Computed values

Task: estimate the GGA-PBEsol result for barium lithium orthosilicate (Li2BaSiO4) (I-42m).
Answer: density 4.147 g cm⁻³, mean nearest-neighbour (NN) spacing 1.882 angstrom, a-axis length 5.285 angstrom, lattice parameter c 6.975 angstrom and ⟨dNN⟩ (Si site, 4-fold coordination) 1.657 angstrom